Computed values

According to transition-state theory on optB88-vdW//r2SCAN+rVV10, the reaction O-[C3H9Si]* + MoCl5 → O-MoCl4* + [C3H9Si]Cl at a full inhibitor layer of (dimethylamino)trimethylsilane (bound by SiMe3(NMe2) + H* → SiC3H9* + C2H7N; 2.7 per nm²), less one molecule per cell, on amorphous WO3 with 4.1 OH per nm² (a model of tungsten's native oxide) (1.46 nm² cell, gas at 10 Pa) (remark: not checked against measurements; an unconfirmed saddle; one patch of a glass that a learned potential made; with estimated vibrations) has a log10 of the rate constant from the adsorbed state in s⁻¹ at 400 °C of -7.0.
According to CCSD(T) with measured sublimation enthalpies and rev-vdW-DF2's formation energy of the solid, the reaction Ni(CH2CHCH2)2(g) + AlI3(g) → NiAl(s) + 3 C2H2(g) + 1/2 H2(g) + 3 HI(g) has a reaction enthalpy ΔH at T = 298 K of 6.89 eV.
According to r2SCAN, O vacancy with added H near the amorphous Al₂O₃/amorphous InGa₃Zn₂O₈ interface (d_int = 2.0 Å (in a-Al₂O₃, from interface #1)) (remark: one site in one model; includes a wider rearrangement of the stack; an unsure charge correction; a lower structure may be missing; the passivant doesn't stay bonded at the defect; not checked against measurements) has an energy required to remove the H atom to a free atom, with the Fermi level at the VBM of amorphous InGa₃Zn₂O₈ of 5.45 eV, a binding energy E_b referenced to an isolated H atom, positive for a bound state, for the Fermi level at the middle of the amorphous InGa₃Zn₂O₈ band gap of 4.59 eV and an E_b(H) at E_F = E_C of a-InGa₃Zn₂O₈ (vs. free H atom, E_b > 0 means bound) of 3.74 eV.
At the harmonic transition-state theory on r2SCAN+rVV10//rev-vdW-DF2 level, SiCl₃N(CH₃)₂_ads → SiCl₂N(CH₃)₂_ads + Cl_ads on silicon-terminated TiSi₂(111) with the C54 structure (remark: the same calculation in rev-vdW-DF2 missed its lab check on barriers) shows a log10(k_f/s⁻¹) at 200 °C of 2.6, a log10(k_f/s⁻¹) at 300 °C of 4.3, a log10(k_f/s⁻¹) at 400 °C of 5.5, a base-10 logarithm of the per-site reverse rate constant in s⁻¹ at 300 °C and unit coverages of -1.6 and a base-10 logarithm of the reactive sticking coefficient at 300 °C of -7.9.
At the r2SCAN+rVV10 level, the reaction RuO4 → RuO3* + O* on Cu2O(100) with 5.6 bridging OH per nm² (a model of copper's native oxide) (1.43 nm² cell) (remark: this method missed its lab check on barriers; a lower path may exist; a spin crossing wasn't calculated; a structure isn't fully relaxed; its electronic state is in doubt) shows an E_TS relative to the separated reactants of -1.21 eV.
At the harmonic transition-state theory on optB88-vdW//rev-vdW-DF2 level, the reaction SiHOC(CH3)(CHC(CH3)(O))* → SiOC(CH3)(CHC(CH3)(O))* + H* on Ru(10-15) (remark: the same calculation in rev-vdW-DF2 missed its lab check on barriers) shows a base-10 logarithm of the per-site reverse rate constant in s⁻¹ at 300 °C and unit coverages of 5.7.
According to RPBE-D3//r2SCAN+rVV10, SiH₃(NiPr₂) adsorbed at the fluorinated (0001) face of α-Al₂O₃, 15.3 bridging F per square nanometre (intact molecule, surface coverage 0.73 nm^-2) (remark: not checked against measurements) has a binding energy to the surface (negative if bound) of -0.46 eV.
At the RPBE on rescaled r2SCAN geometries level, a free-standing 0.79 nm diameter [100] nanowire of Mo3Al (space group Pm-3n) (16 atoms per repeat, as Al4Mo12) shows a density of states at the Fermi level of 1.11 states/(eV atom).